GGA-PBE run on trigonal SrMg2As2 (space group P-3m1, #164) finished: volume = 25.4 A^3/atom
r²SCAN run on monoclinic caesium thorate (space group C2/m, #12) finished: volume = 22.4 A^3/atom
HSE06 run on LuS2 (space group P21/c) finished: volume = 19.2 A^3/atom
r²SCAN run on tetragonal K2BaAg2(CN)4 (space group I-4m2, #119) finished: volume = 23.0 A^3/atom